When Rh-site Mn in RhCuAl₄ intermetallic (No. 97) (site fraction 1/4) is calculated with RPBE, the density of states within about 0.4 eV of the Fermi energy is 0.451 states/eV per atom, the spin polarisation near the Fermi level is -4.23 %, the total spin moment m_s of the cell is 2.246 Bohr magnetons and the largest local magnetic moment (spin contribution) is 2.207 Bohr magnetons. We ran DFT (LDA) on the tantalum niobium boride Ta₂NbB₂ (No. 127) and found that its density of states within about 0.4 eV of the Fermi energy is 0.301 states/eV per atom. We ran DFT (PBEsol) on a neutral In-site vacancy in zirconium indium aluminum nitride Zr₄InAlN₂ (No. 187) (biaxially strained by -2% in the (0001) plane, cell of 32 atoms) and found that its density of states within about 0.4 eV of the Fermi energy is 0.472 states/eV per atom. We ran GFN1-xTB (tight binding) on the niobium molybdenum selenide NbMoSe₄ (No. 8) and found that its density of states within about 0.4 eV of the Fermi energy is 0.691 states/eV per atom. We ran DFT (r2SCAN) on the zirconium titanium nitride ZrTi₃N₄ (No. 12) and found that its density of states within about 0.4 eV of the Fermi energy is 0.395 states/eV per atom. We ran DFT (r2SCAN) on neutral Sb on the Li site in lithium antimonide LiSb (No. 123) (32 atoms per supercell) (remark: doubtful) and found that its density of states within about 0.4 eV of the Fermi energy is 0.300 states/eV per atom. When Au substituting for Ag (site 2 of 2) in 4H-Ag (P63/mmc) (25% Au) is calculated with DFT (LDA) (remark: doubtful), the density of states within about 0.4 eV of the Fermi energy is 0.273 states/eV per atom. We ran DFT (PBEsol) on Si-site B (site 1 of 3) in WSiC₂ (No. 156) (11.1% B doping) and found that its density of states within about 0.4 eV of the Fermi energy is 0.332 states/eV per atom. When a neutral Hf vacancy in HfTa2NbC4 (C2/m) (32-atom cell) is calculated with DFT (r2SCAN), the density of states within about 0.4 eV of the Fermi energy is 0.247 states/eV per atom. We ran DFT (LDA) on Pt2TeSe3 (P2/m) and found that its density of states within about 0.4 eV of the Fermi energy is 0.302 states/eV per atom. When the zirconium molybdenum selenide ZrMoSe₄ (No. 187) is calculated with r²SCAN+rVV10 (remark: doubtful), the density of states within about 0.4 eV of the Fermi energy is 0.191 states/eV per atom. We ran DFT (LDA) on Li₂MgAg₄Zn intermetallic (No. 12) and found that its density of states within about 0.4 eV of the Fermi energy is 0.300 states/eV per atom.